DFT results

* SnBi (P4/nmm, no. 129): r²SCAN+rVV10 formation energy 0.09 eV/atom
* AgHg$_{3}$SbO$_{6}$ (R-3c, no. 167): DFT-r2SCAN bulk modulus 51 GPa
* Y$_{3}$Ni$_{4}$B$_{4}$N$_{3}$ (I4/mmm, no. 139): DFT-r2SCAN (remark: metallic, and in good metals electrons carry most of the heat) bulk over shear modulus 1.81, longitudinal sound speed 7.38 km/s, transverse sound speed 4.16 km/s, mean sound speed 4.63 km/s, Debye temperature 620 K, minimum lattice thermal conductivity 1.8 W/(m K)
* Ca$_{4}$PtAg (P4/mmm, no. 123): DFT-r2SCAN daylight through a 10 nm film 45 %, width of hyperbolic range 0.00 eV, mean interband ε2 from 800 to 2500 nm 27
* CsCmW$_{2}$O$_{8}$ (C2/c, no. 15): DFT-r2SCAN nearest neighbours (W–O) 1.77 Å, nearest neighbours (Cm–O) 2.38 Å, nearest neighbours (Cs–O) 2.97 Å
* CaSn4 (Cmcm): DFT-r2SCAN electrons per atom (filled shells, Sn 5s) 1.6, band centre from the Fermi level (filled shells, Sn 5s) -6.93 eV, electrons per atom (filled shells, Sn 5p) 2.7, band centre from the Fermi level (filled shells, Sn 5p) -2.98 eV
* NaTlZrF6 (P-31c): DFT-r2SCAN electrons per atom (filled shells, Tl 6s) 1.9, band centre from the valence band top (filled shells, Tl 6s) -1.25 eV, electrons per atom (filled shells, Tl 6p) 0.3, band centre from the valence band top (filled shells, Tl 6p) -2.96 eV, electrons per atom (filled shells, Zr 4d) 1.5, band centre from the valence band top (filled shells, Zr 4d) -3.64 eV
* BaHg(SeO$_{3}$)$_{2}$ (R-3, no. 148): r²SCAN shifted to the HSE06 gap refractive index at long wavelengths 1.90, electronic permittivity 3.60, refractive index at 589 nm 1.94, birefringence at long wavelengths 0.142, birefringence at 589 nm 0.153, Abbe number 30